{"formula": "model 2 of the SiO₂/Si(001) interface", "case": "Si dangling bond (backed by three Si, a centre of the Pb family) near the interface, 1.3 Å into the Si from interface 2", "xc": "HSE06", "remark": "one site in one model; one charge is only metastable; this method failed its lab check", "ε_vert(+1→0) − EV(Si) [eV]": 0.12, "Franck-Condon relaxation energy in charge state 0 after the vertical transition from +1 [eV]": 0.30, "mass-weighted structural difference between the equilibrium geometries in charge states +1 and 0 [amu^½ Å]": 2.6}
{"formula": "interstitial hydrogen near the interface between Si₄O₅N₂ and Si(001)", "case": "2.5 Å into the Si from interface 2, bonded to 2 Si at charge +1, bonded to 1 Si at charge -1", "xc": "HSE06", "remark": "one site in one model; a metastable level; its depth differs with its charge; this method missed its lab check; includes rebonding", "ε_vert(0→+1) − EV(Si) [eV]": 0.42, "Franck-Condon relaxation energy in charge state +1 after the vertical transition from 0 [eV]": 0.39, "mass-weighted structural difference between the equilibrium geometries in charge states +1 and 0 [amu^½ Å]": 6.2}